[DFT (r2SCAN)] alpha-CdIn2Se4: electron effective mass = 0.17 m_e [expt.: electron mass 0.15 m_e (α, 300 K, thermoelectric power)]
[r2SCAN+rVV10] Ag2GeSe4Zn in I-4: density-of-states mass of the electrons = 0.10 mₑ, electron mass in the lightest direction = 0.10 mₑ, electron mass in the heaviest direction = 0.11 mₑ, electrons' distance to the next band at their edge = 1.82 eV, density-of-states mass of the holes = 0.66 mₑ, hole mass in the lightest direction = 0.34 mₑ
[G0W0 with spin-orbit coupling] Li2CdGeS4 in Pmn21: calculated band gap = 4.08 eV [expt.: band gap 3.1 eV]
[r2SCAN+rVV10] K3AsSe3 in P213: lowest optical vibration = 37 cm⁻¹, highest vibration at Γ, with the longitudinal shift = 253 cm⁻¹, frequency of K in step with its own copies = 117 cm⁻¹
[DFT (r2SCAN)] BiS2Ta in P63/mmc: formation energy = -0.90 eV/atom
[an independent-particle absorption spectrum (r2SCAN, shifted to HSE06's gap)] Cd3Ga4MoO12 in Ia-3: birefringence at 589 nm = 0.000, refractive index at 589 nm = 2.32, calculated height of the onset of absorption above the band gap = 0.08 eV
[DFT (r2SCAN)] Heusler AlPd2Ti in Fm-3m: share of sunlight that a flat surface absorbs = 46 %, plasmonic quality −ε1/ε2 at 633 nm = 0.00, reflectance at 633 nm = 46 %, transmittance of daylight through a film 10 nm thick = 28 %, contrast of the reflectance between polarisations at 633 nm = 0 points, ratio of the second-greatest to the greatest of the three principal plasma energies = 1
[r2SCAN, of the electrons alone] BrCdI in P3m1: birefringence = 0.209, refractive index = 2.072
[r2SCAN+rVV10] CsInO in R3m: lowest optical vibration at Γ = 60 cm⁻¹, highest vibration at Γ, with the longitudinal shift = 419 cm⁻¹, lowest polar vibration = 60 cm⁻¹, static birefringence = 0.97
[DFT (r2SCAN)] K3O4V in Pmn21: density-of-states mass of the electrons = 1.90 mₑ, electron mass in the lightest direction = 1.99 mₑ, electron mass in the heaviest direction = 3.08 mₑ, electrons' distance to the next band at their edge = 0.20 eV, density-of-states mass of the holes = 19.23 mₑ, hole mass in the lightest direction = 12.31 mₑ
[DFT (HSE06)] CrS2Tl in R3m, start: HSE06: band gap of the HSE06 run from which G0W0 starts = 0.36 eV
[r2SCAN+rVV10] CuRb3Se2 in R-3c: calculated least direct gap = 2.08 eV
[DFT (r2SCAN)] Ba7Ho2O24Ti7 in R3 (remark: 4f moments left out): magnetic moment = 0.00 μB/atom
[r2SCAN+rVV10] FO2Re in P4/mmm: formation energy = -1.84 eV/atom
[rev-vdW-DF2] BaBi4Te2Y2 in P4mm: calculated band gap = 0.00 eV
[DFT (r2SCAN)] BaCu2GeSe4 in I222: volume = 26.1 Å³/atom